Simulation summary

DFT-PBE predicts that neutral V_{Sr} in ordered Sr0.5Ca0.5 (No. 123) (32-atom cell) has an average DOS within approximately ±0.4 eV of the Fermi level of 1.294 states/eV per atom.
AM05 gives ordered W0.5Mo0.5N (No. 156) an average DOS within approximately ±0.4 eV of the Fermi level of 0.396 states/eV per atom.
DFT-r2SCAN predicts that B_{C} (next to 1 Si) in Sn2Si3C2Ge3 (No. 1) (1 in 6) has an average DOS within approximately ±0.4 eV of the Fermi level of 0.091 states/eV per atom.
DFT-r2SCAN predicts that fcc iridium (No. 225) has an average DOS within approximately ±0.4 eV of the Fermi level of 0.830 states/eV per atom.
DFT-r2SCAN predicts that neutral V_{Se} (site 4 of 4) in ReMoS2Se2 (No. 1) (24-atom cell) (remark: doubtful: the cells may differ in a second way, such as a distortion that only some of them made, so their differences needn't come from the stated change) has an average DOS within approximately ±0.4 eV of the Fermi level of 0.298 states/eV per atom.
vdW-DF2 predicts that Sn2S2SeTe (No. 1) has an average DOS within approximately ±0.4 eV of the Fermi level of 0.270 states/eV per atom.
DFT-PBE gives In_{Al} in Al2Mg (No. 141) (under +1.5% of biaxial strain in the (001) plane, 1 in 16) an average DOS within approximately ±0.4 eV of the Fermi level of 0.390 states/eV per atom.
DFT-PBE gives neutral Ti_{i} in ordered Hf0.5Ti0.5Si (No. 26) (32-atom cell) an average DOS within approximately ±0.4 eV of the Fermi level of 0.382 states/eV per atom.
DFT-PBE gives neutral Ca_{Pd} (next to 6 Ca and 3 Pb) in PbPdCa (No. 189) (27-atom cell) an average DOS within approximately ±0.4 eV of the Fermi level of 0.480 states/eV per atom.
DFT-PBEsol gives neutral V_{Sn} (next to 4 Ge) in ordered Sn0.2Si0.1Ge0.7 (No. 8) (30-atom cell) an average DOS within approximately ±0.4 eV of the Fermi level of 0.244 states/eV per atom.
PW91 predicts that ordered Hf0.125Ti0.875Si (No. 6) has an average DOS within approximately ±0.4 eV of the Fermi level of 0.405 states/eV per atom.
DFT-r2SCAN gives Zr_{Ti} (site 3 of 3) in Al9Nb3Ti4 (No. 123) (1 in 8) an average DOS within approximately ±0.4 eV of the Fermi level of 0.575 states/eV per atom.
optB88-vdW gives L12 NbZn3 (Pm-3m) an average DOS within approximately ±0.4 eV of the Fermi level of 0.360 states/eV per atom.
DFT-PBE gives Co2MnWP2 (No. 31) an average DOS within approximately ±0.4 eV of the Fermi level of 0.734 states/eV per atom, a spin polarization P close to the Fermi level of 1.10 % and a max. atomic spin moment ms of 2.687 μ_B.
DFT-PBEsol predicts that Te_{Sb} (next to 1 Ga and 3 In) in InGa2AsSb2 (No. 156) (1 in 8) has an average DOS within approximately ±0.4 eV of the Fermi level of 0.129 states/eV per atom.
rev-vdW-DF2 gives neutral Al_{Ir} in AlIr3 (No. 221) (32-atom cell) an average DOS within approximately ±0.4 eV of the Fermi level of 0.930 states/eV per atom.